Computed values

PBEsol predicts that TaAu3S4 [P-43m] has a hole effective mass m_h* harmonically averaged over directions of 0.491 m_e, a polycrystalline shear modulus in the Voigt-Reuss-Hill approximation of 21.03 GPa, a Young's modulus (Voigt–Reuss–Hill average) of 54.04 GPa, an elastic tensor component C11 of 86.45 GPa, an elastic tensor component C12 of 19.52 GPa and an elastic tensor component C44 of 15.27 GPa.

PET-MAD-S 1.6 (machine-learned potential) gives a Tl substitutional on In in InBiO3 [R3c] (1 of 8 replaced) a substitutional energy of 2.64 eV.

r2SCAN+D3(BJ) gives a neutral S vacancy (site 5 of 5) in TaZr2Hf2S10 [P-3m1] (45-atom host supercell) a DOS within ~0.4 eV of E_F of 0.356 states/eV per atom.

r2SCAN gives a neutral Ga vacancy (site 2 of 3) in Ga5CoIr6 [Immm] (vs. pure elements, 24 atoms/cell) (remark: doubtful: it includes the strain energy of another functional's geometry) a formation energy E_f of 1.61 eV.

r2SCAN gives the (100) surface of MoTaHf2Si2 [Pmn21] (7.0 Å slab) a DOS within ~0.2 eV of E_F of 0.582 states/eV per atom.

PBEsol predicts that the (11-20) surface of InNb4C2Se [P-6m2] (8.1 Å slab) has a WF of 3.89 eV.

r2SCAN gives Al3Rh2 [P-3m1] a unit cell dimension a of 4.157 Å, a lattice constant c of 5.100 Å, a ρ of 6.239 g cm⁻³, a mean nearest-neighbour distance of 2.499 Å and an average bond length from Rh to its 11 closest atoms of 2.651 Å.

HSE06 gives the (100) surface of AuK5Cl4 [C2/m] (12.9 Å slab) an ionization potential of 3.88 eV.

LDA predicts that the (101) surface of Mo5W4Nb [P4/mmm] (9.3 Å slab) has a WF of 4.19 eV.

PBEsol gives neutral Ru on the Al site in Al4NiPt2Ru [I4/mmm] (32-atom host supercell) a DOS within ~0.4 eV of E_F of 0.383 states/eV per atom.

r2SCAN+rVV10 predicts that an Ag substitutional on Rh (next to 3 Ir and 9 Rh) in Rh4Ir [R-3m] (1 of 28 replaced) has a DOS within ~0.4 eV of E_F of 1.245 states/eV per atom.

PBEsol gives a neutral Ag vacancy in AgY2NaSe4 [P2/m] (vs. pure elements, 32 atoms/cell) a formation energy E_f of 0.54 eV.

SevenNet-l3i5 (machine-learned potential) gives the (010) surface of TaLi3O4 [C2/m] (4.6 Å slab) an E_surf of 1.71 J/m².

HSE06 predicts that the (100) surface of Sn2RhNiLa [P4/nmm] (8.8 Å slab) has a DOS within ~0.2 eV of E_F of 0.488 states/eV per atom.

HSE06 predicts that AlZnFe2 [P4/mmm] has a bulk elastic modulus of 113 GPa.

rVV10 predicts that a sheet of Sn2TeS6 [P-31m] (1L) has a ΔH_f of -0.25 eV atom⁻¹.

optB88-vdW gives the (11-20) surface of GaZnTa4C2 [P-6m2] (4.6 Å slab) (remark: doubtful: it includes the strain energy of another functional's geometry) an E_surf of 2.73 J/m².

r2SCAN predicts that the (11-20) surface of ZnCd2MgSe4 [P3m1] (8.4 Å slab) has a conduction band minimum below the vacuum level of 3.84 eV.

MACE-MPA-0 (machine-learned potential) predicts that Rh5Y4Sr [P4/mmm] has a frequency of the lowest Γ-point optical mode (negative values denote imaginary frequencies) of 36.10 cm^-1.

HSE06 gives the (100) surface of SrRh2Sn2 [I4/mmm] (8.8 Å film) a calculated bandgap energy of 0.00 eV.

PBEsol gives the (110) surface of Bi2In2Au3 [C2/m] (12.2 Å slab) a DOS within ~0.2 eV of E_F of 0.406 states/eV per atom.

r2SCAN predicts that the (100) surface of Ir2Mo [Pnma] (9.5 Å slab) has a mean nearest-neighbour distance of 2.654 Å, a vertical distance between the film's topmost and bottommost nuclei of 7.778 Å and a shortest interatomic distance d_min of 2.614 Å.

EV93 predicts that a (001) film of ZrMg (around 10 Å thick, {100} surface in the parent cubic setting, substitutional Cd on the outermost Mg sites) has a DOS within ~0.2 eV of E_F of 1.185 states/eV per atom.

r2SCAN+D4 gives a neutral As vacancy (site 1 of 3) in In6PAs5 [R3] (24-atom cell, from the pure elements) a formation energy E_f of 2.91 eV.